zinc telluride (space group P63mc), external pressure of 1 GPa by GW (G₀W₀@r2SCAN) => computed band gap Eg 2.53 eV [observed: ZnTe (F-43m) at ambient pressure: band gap = 2.3 eV (bulk)]
ZrCuGeSi (space group P4/nmm) by DFT-r2SCAN => E_f -0.53 eV/atom
TaTiMo2 (space group C2/m), on the lattice of TaWMo2 by DFT-HSE06 => electronic DOS in a window of about ±0.2 eV centered on the Fermi energy 0.883 states/eV per atom, mean Fermi velocity ⟨vF⟩ 5.221 10⁵ m/s
lanthanum gold oxide (La2AuO2) (space group I4/mmm), same cell size and shape as Y2AuO2 by DFT-PBEsol => electron-phonon resistivity at 300 K 15.1 μΩ cm
HfSnPtSeS5 (space group P1) by BEEF-vdW => electron band mass 1.18 m_0
Ta-W-Al compound Ta2W2Al (space group I4/mmm) by DFT-PBEsol => lowest optical phonon frequency at Γ (imaginary shown as negative) 96.08 cm⁻¹
ordered Hg0.5Zn0.5SnSb2 (space group I-4) by DFT-PBEsol => shear modulus (VRH average) 19.82 GPa, aggregate Young's modulus Y (VRH) 51.93 GPa, elastic constant C11 63.46 GPa, elastic constant C12 36.53 GPa, elastic constant C13 36.42 GPa, elastic constant C33 63.85 GPa
Ca-Ag-Pd compound Ca8AgPd3 (space group P422) by DFT (LDA) => electronic DOS in a window of about ±0.4 eV centered on the Fermi energy 0.685 states/eV per atom
LaPtSbO6 (space group P312), (0001) plane strained biaxially by -0.8% by DFT-PBEsol (remark: without LO-TO splitting) => highest phonon wavenumber at q = 0 (without LO–TO splitting) 665 cm⁻¹
BaGeS2 (space group Pm) by DFT-r2SCAN => computed Eg^dir 1.268 eV
Rb2NaP (space group P63/mmc), +1.5% biaxial strain in the (0001) plane by rSCAN => V/N 34.4 A^3/atom
Co-Ni compound CoNi7 (space group Cmmm) by r2SCAN+rVV10 (remark: doubtful: the run may have ended in a false, metastable or unconverged electronic or spin state) => E_f 0.04 eV/atom
ordered Mg0.25Hg0.25Zn0.5Se (space group P3m1) by DFT-r2SCAN => density 5.521 g/cc, average nearest-neighbor distance ⟨dNN⟩ 2.500 Å, length of lattice vector a 4.132 Å, c 13.66 Å, average of the 4 shortest interatomic distances from the Se site 2.543 Å
SrOBr (space group C2/m) by MACE-MPA-0+D3(BJ) (machine-learned potential) => B0 21 GPa
ordered Cd0.5Zn0.5S0.5Se0.5 (space group P3m1), (0001) plane strained biaxially by -2.4% by DFT (LDA) => V/N 21.9 A^3/atom
Hf2Nb2C3N (space group Pmmm) by DFT-HSE06 => E_f -1.03 eV/atom